Computed values

## self-supporting (110) sphalerite-type GaN film (F-43m) containing 10 cation layers, indexed on a 4.5 × 4.5 × 4.5 Å cell, 2×2 cell, with 3 H2O taken up on each face per 57 Å² cell
one-shot HSE06 on r²SCAN+rVV10 orbitals and geometries results
remark: not checked against measurements; sensitive to the arrangement of H; the k-mesh can miss a band edge
mean electron affinity χ of the two faces, referenced to the bulk conduction band minimum: 3.48 eV

## freestanding (101)-oriented tetragonal Hf₀.₅Zr₀.₅O₂ (P42/nmc) thin film with a thickness of 6 cation layers, indexed on a 3.6 × 3.6 × 5.2 Å cell, Hf and Zr in alternate planes, bare, doped with 1 Si for Hf per 45 Å² cell, dopants in the outermost cation layer
one-shot HSE06 on r²SCAN+rVV10 orbitals and geometries results
remark: not checked against measurements; the doped film is only metastable; the k-mesh can miss a band edge
E_vac − E_CBM at the surface near the dopants: 2.64 eV

## a free-standing (101) film of 6 cation layers cut from anatase (I41/amd) TiO2, 2×1 cell, bare, doped with 1 La for Ti and 1 interstitial H per 39 Å² cell, dopants in the middle layers
one-shot HSE06 on r²SCAN+rVV10 orbitals and geometries results
remark: not checked against measurements; one-shot gaps come out too wide in this compound; the k-mesh can miss a band edge
higher-vacuum-level-side electron affinity: 4.09 eV
electron affinity of the surface with the lower vacuum level: 3.97 eV
theoretical VBM–CBM gap (counting any surface states): 4.2 eV